Computed values

At the DFT-PBEsol level, Zn₄Se₃S (P4̄3m, No. 215) shows a density of 5.102 g/cm³, a mean distance to the nearest neighbour of 2.379 Å, a lattice constant a of 5.569 Å, a mean distance from S to its 4 nearest neighbours of 2.346 Å and a mean distance from Se to its 4 nearest neighbours of 2.434 Å.